Computed values

Within AM05, Nb₂C [No. 164] (under -1% of biaxial strain in the (0001) plane) is found to have a N(E) within ~0.4 eV of EF of 0.488 states/eV per atom.
Within rev-vdW-DF2, As_S (site 5 of 6) in WTiMoS₆ [No. 156] (4.17% As) is found to have a N(E) within ~0.4 eV of EF of 0.312 states/eV per atom.
Cl substituting for Se (site 2 of 7) in TiPt3SSe7 [Pm] (1 in 14) was studied in GGA-PBE (remark: doubtful), where its N(E) within ~0.4 eV of EF equals 0.256 states/eV per atom.
ReTcO₆ [No. 123] was studied in GGA-PBEsol, where its N(E) within ~0.4 eV of EF equals 0.248 states/eV per atom.
TiTaAl₆ [No. 123] was studied in GGA-PBE, where its N(E) within ~0.4 eV of EF equals 0.310 states/eV per atom.
Within GGA-PBEsol, Ta3As2P [Cmcm] is found to have a N(E) within ~0.4 eV of EF of 0.335 states/eV per atom and a mixing energy relative to TaAs and TaP in the P63/mmc structure of 6.484 meV/atom.
Within r²SCAN, Cd_Au in AuCu₃Sn₄ [No. 12] (1 in 4) is found to have a N(E) within ~0.4 eV of EF of 0.329 states/eV per atom.
Within r²SCAN, Pt_Pd in PdAu [No. 166] (under +0.8% of biaxial strain in the (0001) plane ({111} on the underlying cubic axes), 1 in 16) is found to have a N(E) within ~0.4 eV of EF of 0.590 states/eV per atom.
Within r²SCAN, Zr₄NbN₅ [No. 12] is found to have a N(E) within ~0.4 eV of EF of 0.323 states/eV per atom.
Within GGA-PBEsol, Ni_Si in TaSi₂ [No. 151] (1 in 18) is found to have a N(E) within ~0.4 eV of EF of 0.321 states/eV per atom.
Within GFN1-xTB (tight binding), As_Si (next to 1 C) in CSi₂ [No. 12] (6.25% As) (remark: doubtful: this method may have relaxed the cell to another structure than the given one) is found to have a N(E) within ~0.4 eV of EF of 0.165 states/eV per atom.
Within rVV10, Sb_Te (site 4 of 4) in Mo₃ReTe₈ [No. 25] (3.12% Sb) is found to have a N(E) within ~0.4 eV of EF of 0.333 states/eV per atom.